r²SCAN predicts that Ag1 Al1 Cu1 In1 Te4 (I4̄) has a lattice parameter a of 6.236 Å, a unit-cell parameter c of 12.53 Å, a mass density of 5.615 g/cc and an average nearest-neighbor distance of 2.642 Å.

PET-OMat-S+D3(BJ) (machine-learned potential) predicts that ordered In₀.₂₅Al₀.₇₅As (Fmm2) has a total energy with respect to the Pmm2-ordered phase of -4.091 meV/atom.

HSE06 predicts that Ag2SbScSe4 (Ama2) (on the lattice of Ag2SbGaSe4) has a calculated E_gap of 0.58 eV.

PBEsol gives Li1 Ni3 (I4/mmm) a mean atomic volume of 10.4 Å³/atom.